Ca3VO4 in I4/mmm / r2SCAN+U / max. atomic moment 2.26 μ_B / volume magnetization μ0M 0.00 T / lowest energy among non-FM spin configurations, referenced to FM -53 meV per magnetic atom
LiCa6Co(SeO3)8 in I-4 / r2SCAN+U (remark: the magnetic order is undecided) / max. atomic moment 2.84 μ_B / volume magnetization μ0M 0.07 T / lowest energy among non-FM spin configurations, referenced to FM 0.0 meV per magnetic atom
Sc3HfN in P3m1 / r²SCAN / max. atomic moment 0.51 μ_B / volume magnetization μ0M 0.00 T / absolute DOS spin polarization at EF 0.00 % / lowest energy among non-FM spin configurations, referenced to FM -6 meV per magnetic atom
Co5Pt2 in C2/m / r²SCAN / max. atomic moment 2.07 μ_B / volume magnetization μ0M 1.40 T / absolute DOS spin polarization at EF 66 % / lowest energy among non-FM spin configurations, referenced to FM 88 meV per magnetic atom